Computed values

cubic Ni2GeO4 (Fd-3m, cubic), temperature: 300; Boltzmann equation in PET-OMat, on a structure that the potential relaxed and DFT didn't; average lattice thermal conductivity at 300 K from the Boltzmann transport equation with a machine-learned potential: 28.69 W/(m K); largest eigenvalue of the κ_l tensor at 300 K (MLIP + BTE): 28.69 W/(m K); lattice thermal conductivity along the least conductive direction at 300 K (BTE, machine-learned potential): 28.69 W/(m K); lattice thermal conductivity anisotropy ratio κ_max/κ_min at 300 K (BTE, machine-learned potential): 1.00; MLIP-BTE average κ_lat at 300 K with no isotope scattering: 29.57 W/(m K); mean relative phonon linewidth at 300 K (BTE, machine-learning potential): 1.10 %
tetragonal CdCu2O4 (I4_1/a, tetragonal), temperature: 300; Boltzmann equation in PET-MAD, on a structure that the potential relaxed and DFT didn't; average lattice thermal conductivity at 300 K from the Boltzmann transport equation with a machine-learned potential: 8.22 W/(m K); largest eigenvalue of the κ_l tensor at 300 K (MLIP + BTE): 8.50 W/(m K); lattice thermal conductivity along the least conductive direction at 300 K (BTE, machine-learned potential): 8.08 W/(m K); lattice thermal conductivity anisotropy ratio κ_max/κ_min at 300 K (BTE, machine-learned potential): 1.05; MLIP-BTE average κ_lat at 300 K with no isotope scattering: 8.32 W/(m K); mean relative phonon linewidth at 300 K (BTE, machine-learning potential): 1.64 %
tetragonal Al4GeAs2Se (P-42m, tetragonal); r²SCAN; bulk modulus: 69 GPa
MgCdO2 (R-3m); ensemble Monte Carlo (on r2SCAN's valleys corrected by HSE06) (remark: still rising where the simulation ends); electron peak velocity v_peak: 2.71 10⁷ cm/s